Computed values

Crystal & Method & Remark & Through-plane migration barrier across the sheet from the landing site [eV] \\
\hline
Bi on free-standing graphene with an O_4 divacancy (O substituting rim carbons) & r²SCAN+rVV10 & not checked against measurements; assumes that the spin changes freely & 2.30 \\